Simulation summary

crystal	space group	method	remark	energy of formation [eV per atom]	lab value
tetragonal TiPdPtAu	I-4m2	DFT-r2SCAN	-	-0.68	-
orthorhombic In5As4Sb	Imm2	DFT-HSE06	doubtful: it includes the strain energy of another functional's geometry	-0.33	-
trigonal Cd2SSe	P3m1	DFT-HSE06	doubtful: it includes the strain energy of another functional's geometry	-0.74	-
orthorhombic Hf2V2C3N	Pmmm	DFT (LDA)	-	-0.87	-
MgCdHg2Te4	P-42m	vdW-DF3-opt2	-	-0.34	-
Sr3CaMg2	P4/mmm	DFT-r2SCAN	-	-0.03	-
tetragonal Li4SSe	P4/mmm	DFT-PBEsol	-	-1.31	-
cubic CuAuSn	F-43m	DFT (LDA)	-	-0.02	-
tetragonal RuIrCu	P4/nmm	DFT (LDA)	-	0.05	-
orthorhombic Ta2Ni2Sn	Cmmm	DFT (LDA)	-	-0.20	-
SrCa2Ag	P4mm	r²SCAN+SOC	-	-0.12	-
D022 NbAl3	I4/mmm	DFT-PBEsol	-	-0.43	-
cubic Hf2C	Fd-3m	DFT-HSE06	doubtful: it includes the strain energy of another functional's geometry	-0.81	-
monoclinic TaNb3As4	C2	PET-OMAD-S (machine-learned potential)	-	-0.71	-
orthorhombic V8NiPd	Cmmm	DFT-HSE06	-	-0.06	-
hexagonal HfN	P63/mmc	RPA@r²SCAN	-	-1.75	HfN (B1, Fm-3m): formation enthalpy = -88.2 kcal/mol (298 K)
La2Pb2SO3Cl2	Pm	DFT-PBEsol	-	-2.09	-
Pb4HgS3Se2	I4mm	PET-OMat-S (machine-learned potential)	-	-0.44	-
rhombohedral PdPbF6	R-3	DFT-r2SCAN	-	-1.92	-
rhombohedral Ba3Pt2AuAs3	R32	OFR2	-	-1.05	-
T2-MgAl2C2	P-3m1	DFT (LDA)	doubtful: it includes the strain energy of another functional's geometry	-0.11	-
orthorhombic Tl3VSe2S2	Fmm2	DFT-PBEsol	-	-0.54	-
orthorhombic Al5NP3As	Imm2	DFT-HSE06	doubtful: it includes the strain energy of another functional's geometry	-0.68	-
rhombohedral In2Al5As6Sb	R3m	DFT-HSE06	doubtful: it includes the strain energy of another functional's geometry	-0.47	-